compound, system, theory, remark, isotropic ²⁹Si hyperfine parameter A_iso [MHz], anisotropic HF interaction constant b for ²⁹Si (defined by A∥ = a + 2b) [MHz]
Si, "interstitial Y, charge +1, spin 1, about C3v symmetry, nucleus: Si with 4 Si at 2.33 to 2.50 Å and 1 Y at 2.87 Å, 2.87 Å from the atom with the most spin, mean of 3 alike", DD-PBE0 on HSE06 geometries, the ground state is unsure; the isotropic part lacks core polarization, -1.53, -4.60